Simulation summary

rhombohedral Ti₈Nb₆Al intermetallic [R3̄, No. 148] was studied in r2SCAN, where its magnetic moment per atom equals 0.0 μB/atom.
Within r2SCAN, tetragonal Nb₂Ni₉Pd intermetallic [P4/mmm, No. 123] is found to have a magnetic moment per atom of 0.0 μB/atom.